Zr3PdPt2Zn3 [P-62m] by r2SCAN -> interband ε2 (0.5 eV) 106, interband ε2 (0.75 eV) 44, interband ε2 (1 eV) 21, interband ε2 (1.25 eV) 19, interband ε2 (1.5 eV) 18, interband ε2 (2 eV) 25